Computed values

ThB2C2 [#127] was studied in r2SCAN, where its phonon-limited resistivity at 300 K along the best direction in r2SCAN equals 16.74 μΩ cm, its ratio of the highest to the lowest resistivity by direction in r2SCAN equals 1.45, its phonon-limited resistivity at 77 K by Ziman's formula in r2SCAN equals 1.52 μΩ cm, its rise of the phonon-limited resistivity with temperature at 300 K in r2SCAN equals 0.439 % per K, its Drude lifetime of the electrons at 300 K in r2SCAN equals 10.2 fs and its plasma energy in r2SCAN equals 5.07 eV.

Within r2SCAN, Zr3C [P63/mmc] is found to have a phonon-limited resistivity at 300 K along the best direction in r2SCAN of 34.36 μΩ cm, a ratio of the highest to the lowest resistivity by direction in r2SCAN of 1.44, a phonon-limited resistivity at 77 K by Ziman's formula in r2SCAN of 6.16 μΩ cm, a rise of the phonon-limited resistivity with temperature at 300 K in r2SCAN of 0.377 % per K, a Drude lifetime of the electrons at 300 K in r2SCAN of 13.4 fs and a plasma energy in r2SCAN of 3.09 eV.

Within r2SCAN, CaZn5 [P6/mmm] is found to have a phonon-limited resistivity at 300 K along the best direction in r2SCAN of 9.44 μΩ cm, a ratio of the highest to the lowest resistivity by direction in r2SCAN of 1.52, a phonon-limited resistivity at 77 K by Ziman's formula in r2SCAN of 2.24 μΩ cm, a rise of the phonon-limited resistivity with temperature at 300 K in r2SCAN of 0.35 % per K, a Drude lifetime of the electrons at 300 K of 10.1 fs and a plasma energy in r2SCAN of 6.30 eV.

LiMgPdSn [#216] was studied in r2SCAN, where its phonon-limited resistivity at 300 K along the best direction in r2SCAN equals 8.27 μΩ cm, its ratio of the highest to the lowest resistivity by direction in r2SCAN equals 1, its phonon-limited resistivity at 77 K by Ziman's formula in r2SCAN equals 1.45 μΩ cm, its rise of the phonon-limited resistivity with temperature at 300 K in r2SCAN equals 0.36 % per K, its Drude lifetime of the electrons at 300 K in r2SCAN equals 13.8 fs and its plasma energy in r2SCAN equals 6.56 eV.